[RPBE] single Mo adatom on Cu(111) with W in a quarter of its top layer (remark: not checked against measurements; the search for paths was incomplete; a lower site may have been missed; the adatom is metastable, as it's lower once it enters or rearranges the surface; it may sink or react before it hops; a saddle lies slightly off the traced path; functionals disagree on its spin; the added element's arrangement is assumed): hopping diffusion barrier E_hop along the lowest-barrier direction = 0.527 eV
[DD-r²SCAN] hexagonal gallium nitride, germanium dopant on a nitrogen site (GeN), net spin 1 μB at charge 0 and 0 μB at charge -1: acceptor ionization energy (0/-1) = 2.07 eV, E_CBM - E(0/-1) = 1.62 eV
[harmonic transition-state theory on RPBE//rev-vdW-DF2] the reaction Ti(C6H6)2* → Ti(cyclo[CCHCHCHCHCH])(C6H6)* + H* on Si-terminated C54-TiSi2(111) precovered with 15.4 Si per nm², 1.82 nm² cell (remark: the surface itself rearranges; the layer rearranges into a lower form than its reference; the barrier may be too high, as the path starts above the reactants' lowest state; the layer is metastable; the barrier may be too low, as DFT didn't follow the whole path): log10 kb (s⁻¹ per site, unit coverages) at 300 °C = -4.5
[RPBE on rescaled r²SCAN geometries] Al3Ti in I4/mmm, free-standing 0.23 nm thick (112) film, D022 structure, 1 atomic layer, 300 K, current along [1-10] (remark: not checked against measurements): width-normalized ballistic conductance = 2.62 G₀/nm, conductance per unit cross-section in the ballistic limit = 0.876 ×10¹⁵ S/m², ballistic conductance per area normalized to the bulk value = 1.83, relative conductivity σ/σ_bulk (constant-τ approximation, same τ for both) = 1.99, majority-spin fraction of the ballistic conductance = 41 %
[HSE06 ΔSCF on r²SCAN geometries] 4H-silicon carbide in #186, nitrogen–chlorine complex (NC–ClC), 4H polytype, charge +2, on the C site with 4 Si at 1.88 to 1.90 Å, atom: Si with 1 N at 1.78 Å, 2 C at 1.89 Å and 1 Si at 2.33 Å, 1.8 Å from the defect (remark: such values missed their lab check; the frozen core may make Si's shifts 10 to 20% too large): ΔEB(Si 2p) relative to the same site in the perfect lattice = 0.42 eV, Si 2p binding energy minus its site-averaged value in the defect-free lattice = 0.40 eV
[r²SCAN+rVV10] single nitrogen atom on a pristine suspended single-layer 1H-WS2 membrane, where it lands: max. harmonic vib. freq. of the guest (frozen host) = 815 cm⁻¹, frozen-sheet ν̃_harm of the 2nd highest guest mode = 179 cm⁻¹
[HSE06-D3(BJ)//r²SCAN+rVV10] dehydrated surface of amorphous SiO2 bearing strained, exposed Si centers and 1.4 free OH groups per square nanometer, reaction MoOCl4 → MoOCl4* (with its Mo=O added across a bond of the surface's Si, which opens), 1.45 nm² cell (remark: r2SCAN+rVV10 missed its lab check on barriers; one patch of a glass that a learned potential made; the slab has a lower form): activation barrier from the adsorbed state = 0.53 eV, transition-state level, with the zero of energy at the separated reactants = -0.39 eV
[DD-PBE0 on HSE06 geometries] tetragonal strontium titanate in #140, strontium vacancy (VSr), charge -1, spin 1/2, about C1 symmetry, nucleus: O with 2 Ti at 1.86 to 1.98 Å and 3 Sr at 2.68 to 2.83 Å, 2.79 Å from the atom with the most spin, mean of 2 alike (remark: this charge is never the stable one; some of the distortion may be the host's own): isotropic hyperfine parameter a for ¹⁷O = -3.15 MHz, uniaxial hyperfine constant b of the oxygen-17 nucleus (A∥ = a + 2b) = -4.59 MHz, ¹⁷O quadrupole coupling constant = -0.86 MHz, N↑ − N↓ in the atom's Voronoi cell = 0.025 electrons
[DFT-r2SCAN] silicon in #227, cleavage along a (111) plane doped with Al at Si sites, 1.95 Al per nm² or 1 per 4 primitive cells of the plane, neutral cell, cut between atomic planes 2.36 Å apart (remark: not checked against measurements): W_sep(with Al) − W_sep(pure) per Al atom for rigid cleavage = -0.51 eV, ideal cleavage strength (rigid separation) = 21.0 GPa, relative change in cohesive strength (peak traction) vs. the pure crystal = -5.5 %
[harmonic transition-state theory on r²SCAN+rVV10//rev-vdW-DF2] the reaction SiFCH3* → CH3* + SiF* on Co/Si-terminated CoSi(100) (remark: the same calculation in rev-vdW-DF2 missed its lab check on barriers; the slab's lower magnetic state isn't used): log10 of the rate constant of the forward reaction in s⁻¹ at 200 °C = 3.5, log10 of the rate constant of the forward reaction in s⁻¹ at 300 °C = 4.9, log10 of the rate constant of the forward reaction in s⁻¹ at 400 °C = 5.9, log10 kb (s⁻¹ per site, unit coverages) at 300 °C = 7.9
[r²SCAN+rVV10] one Mo atom on suspended single-layer 1H-MoTe2 with one O substituting for Te on the upper side, at the transition state for passing through: sheet distortion energy (E_dist) = 1.97 eV
[DFT (LDA)] polar o-Hf0.75Zr0.25O2 with 12.5% of the cations replaced by La and 3.12% of the O sites left vacant as compensation, stress-free, one quasi-random Hf21Zr7La4O62 cell, single domain, axis 1 the long one and 3 along the polarization as counted from fluorite (remark: not checked against measurements): 31 component of the piezoelectric stress tensor e = -0.68 C m⁻², 32 component of the piezoelectric stress tensor e = -1.53 C m⁻², 15 component of the piezoelectric stress tensor e = 0.19 C m⁻², 24 component of the piezoelectric stress tensor e = 0.54 C m⁻²
[scalar-relativistic Hartree-Fock] isolated neutral Ne–Sr diatomic system, lowest electronic state found, relative to the separate atoms (remark: not checked against measurements): pair potential V(r) at r = 1.1 Å = 48.25 eV, pair potential V(r) at r = 1.2 Å = 33.78 eV, pair potential V(r) at r = 1.3 Å = 23.65 eV, pair potential V(r) at r = 1.4 Å = 16.43 eV, pair potential V(r) at r = 1.5 Å = 11.31 eV, pair potential V(r) at r = 1.6 Å = 7.742 eV
[DD-RSH-CAM] ordered Hf0.5Zr0.5O2 in #65, zinc dopant on a zirconium site (ZnZr): E(+3/+2) - E_VBM = 1.57 eV, E_CBM - E(+3/+2) = 4.89 eV, E(+2/-1) - E_VBM = 1.75 eV, E_CBM - E(+2/-1) = 4.70 eV, E(-1/-2) - E_VBM = 1.75 eV, E_CBM - E(-1/-2) = 4.70 eV
[DFT-r2SCAN] a-In–Ga–Zn–O with cation ratio In:Ga:Zn = 4:2:3, O atom (bonded to 3 In and 1 Ga at 1.86 to 2.40 Å), defect-free, quenched sample 2 (remark: such values missed their lab check; a learned potential made the glass): C_Q(¹⁷O) = 2.78 MHz, quadrupolar asymmetry parameter ηQ = 0.88
[optB88-vdW//r²SCAN+rVV10] bare Ru(0001), reaction C2H3O2* + H2 → AcOH + H* at a full inhibitor layer of acetic acid (bound by AcOH → C2H3O2* + ½ H2; 7.6 per nm²), 1.57 nm² cell (remark: r2SCAN+rVV10 missed its lab check on layers' densities and losses): transition-state level, with the zero of energy at the separated reactants = 1.58 eV, ΔE_rxn (separated reactants → adsorbed products) = 0.94 eV, ΔE, separated reactants → separated products = 1.76 eV, reaction energy between isolated reactants and isolated products, surface annealed = 1.23 eV, byproduct desorption energy, E_des = 0.82 eV
[CCSD(T)//PBE0-D3(BJ)] gas-phase reaction ZnCl(NiPr2) → ZnCl(NHiPr) + propene (remark: not checked against measurements): enthalpy of activation at 298 K (one step) = 265.2 kJ/mol
[PBE0-D3(BJ)/SMD//B3LYP-D4] oxidation by aqueous H2O2 of the Si–H bond in SiGe modeled as a Si(GeH3)(SiH3)(OH)–H cluster, 3 further explicit waters, etchant at 1 mol/L, multistep oxidation (remark: this method missed its lab check; the change with temperature is unreliable): log₁₀(k_TST/s⁻¹) per bond (80 °C, [etchant] = 1 M) = -4.7
[DFT-r2SCAN] amorphous In-Zn oxide (In:Zn = 1:1), H atom (neighbours Zn at 1.76 Å (which has 4 O), Zn at 1.83 Å (4 O); nearest O at 2.39 and 2.43 Å) with the most spin in its sphere at interstitial H (charge 0; as H on metal; nearest metals Zn at 1.8 Å, Zn at 1.8 Å, In at 2.9 Å, In at 3.0 Å and Zn at 3.2 Å) (remark: a learned potential made the glass; the structure isn't a minimum in HSE06; this form is never the stable one in HSE06): ¹H a_iso = 738 MHz, smallest-magnitude principal value of the ¹H hyperfine tensor = 735 MHz, principal hyperfine parameter Aii of ¹H (second largest in magnitude) = 739 MHz, A_max(¹H) (hyperfine principal value of largest magnitude) = 740 MHz
[optB88-vdW//rev-vdW-DF2] reaction Ta(CH3)3Cl2(g) + 3 Al(CH3)3(g) → Al3Ta(s) + 5 C2H6(g) + 2 CH3Cl(g) (remark: this method missed its lab check, putting depositions too far uphill): ΔE_elec of reaction = -2.14 eV, thermodynamic driving force as ΔG of reaction at 200 °C, each gas at 1 bar = -2.22 eV, thermodynamic driving force as ΔG of reaction at 300 °C, each gas at 1 bar = -2.32 eV, thermodynamic driving force as ΔG of reaction at 400 °C, each gas at 1 bar = -2.39 eV
[DFT-HSE06] O dangling bond (backed by one Si) with added CH3 near the interface of SiO2 on Si(001), 4.0 Å into the amorphous SiO2 from interface 1 (remark: one site in one model): spin-only total magnetic moment of the supercell, charge state 0 = 0.00 Bohr magnetons
[DFT-r2SCAN] gallium arsenide in #216, (111) CTB, a rotation twin, under 2% compressive biaxial strain in the plane (remark: not checked against measurements): fault energy per unit area = 17.8 mJ/m²
[rev-vdW-DF2] lone carbon adatom on otherwise adsorbate-free β-Mo2N(001): closest Mo separation at the energetically most favourable adsorption site = 2.08 angstrom, zad − z_top(clean) at the lowest-energy site = 0.20 angstrom, Bader charge q in the most favorable site = -1.27 e, magnitude of the adatom's Hirshfeld magnetic moment (spin only) at the lowest-energy site = 0.00 Bohr magnetons
[r²SCAN-D4//PBE0-D3(BJ)] gas-phase reaction Hf(MeCp)2Me(OMe) + NH3 → Hf(MeCp)2(NH2)(OMe) + CH4 (remark: not checked against measurements): heat of reaction at 298 K (ΔH, negative if exothermic) = -95.2 kJ/mol